Calculated properties

We ran Eliashberg theory (on r2SCAN's linear response, with PBEsol's spin-orbit correction) on Hf3Sc2N4 in P-3m1, No. 164 and found that its Sommerfeld coefficient γ (r2SCAN, SOC-corrected where applicable) is 9.48 mJ/(mol K²), its anisotropic Eliashberg T_c (r2SCAN, with any spin-orbit correction) is 0.9 K, its electron-phonon coupling constant λ is 0.44, its T_c (isotropic Migdal–Eliashberg) is 0.8 K, its intrinsic London penetration depth from r²SCAN, with any correction for spin-orbit coupling is 78 nm and its ξ_0 (clean limit, r2SCAN + any SOC correction) is 479 nm. When a gamma-Cu3SbS3(011) slab is calculated with r2SCAN+rVV10, the surface formation energy is 0.51 J/m². When CsPO2N2H4 in P43212 is calculated with hybrid DFT (HSE06), the calculated min. direct gap is 6.36 eV. We ran perturbation theory (r2SCAN) on Zn2TeSe in I-42d, No. 122 and found that its electronic contribution to the dielectric constant as entered in AMSET is 7.2. In experiments on Sc2ZnS4 (Fd-3m), the band gap is 2.1 eV (spinel). We ran hybrid DFT (HSE06) on Sc2ZnS4 in Fd-3m, No. 227 and found that its calculated min. direct gap is 1.59 eV, its ρ is 3.24 g/cm3 and its decomposition energy ΔE_d (compound minus competing phases) is 0 meV/atom. We ran DFT (r2SCAN) on In4SbTe3 in I4/mmm and found that its V/N is 29.6 Å3/atom. We ran r2SCAN+rVV10 on CuMg2InS4 in Pmn21 and found that its E_form is -1.12 eV/atom. When IrNiZr in P6_3/mmc, No. 194 is calculated with DFT (r2SCAN), the E_form is -0.71 eV/atom.